First-principles data

r2SCAN predicts that Hf₄Ni₄BiSb₃ in Fmm2 (remark: doubtful: it includes the strain energy of another functional's geometry) has an energy of mixing from HfNiBi and HfNiSb in the Pmma structure of -3.269 meV/atom.

r2SCAN+D3(BJ) predicts that Hf₂Ni₂BiSb in C2/m (remark: doubtful: the cell and its end members may not have kept one structure) has an energy of mixing from HfNiBi and HfNiSb in the Pmma structure of -3.803 meV/atom.